Simulation summary

Calculations on bismuth incorporated on the silicon sublattice in 4H-carborundum (4H polytype, hexagonal (h) Si site, charge +1) with HSE06 (partly with r2SCAN force constants) + T-matrix (remark: not checked against measurements; the defect's scattering is probably a little low; a weak resonance can come from the cell's size; from a small supercell, whose images affect the defect strongly) yield a frequency of resonant phonon scattering of 3.5 THz.

With HSE06 (partly with r2SCAN force constants) + T-matrix, we obtain for strontium incorporated on the aluminum sublattice in wurtzite aluminium nitride (charge -1) (remark: not checked against measurements; the defect's scattering is probably a little low; a weak resonance can come from the cell's size) a frequency of resonant phonon scattering of 3.2 THz.

With PBEsol (partly with r2SCAN force constants) + T-matrix, we obtain for an interstitial fluorine atom in diamond cubic elemental silicon [Fd-3m] (charge -1) (remark: not checked against measurements) a frequency of resonant phonon scattering of 2.6 THz.